Simulation summary

HSE06 predicts that the Y-Y pair (Y_Al–Y_Al) in α-Al2O3 in R-3c (charge -1, spin 1/2, about C1 symmetry, nucleus: O with 3 Al at 1.79 to 1.97 Å and 1 Y at 2.11 Å, 3.25 Å from the atom with the most spin) has a principal component of A(¹⁷O) with the smallest absolute value of -58.1 MHz, an intermediate-magnitude principal value of the ¹⁷O hyperfine tensor of -58.9 MHz, a principal component of A(¹⁷O) with the largest absolute value of -82.1 MHz and a core-polarization contribution to the ¹⁷O isotropic hyperfine coupling constant of 4.86 MHz.
HSE06 predicts that Ir at an interstitial site in monoclinic HfO2 (charge 0, spin 1/2, about C1 symmetry, nucleus: O with 1 Ir at 2.07 Å and 3 Hf at 2.15 to 2.20 Å, 2.07 Å from the atom with the most spin) (remark: this charge is never the stable one) has a principal component of A(¹⁷O) with the smallest absolute value of -6.71 MHz, an intermediate-magnitude principal value of the ¹⁷O hyperfine tensor of -8.27 MHz, a principal component of A(¹⁷O) with the largest absolute value of -10.5 MHz and a core-polarization contribution to the ¹⁷O isotropic hyperfine coupling constant of -0.41 MHz.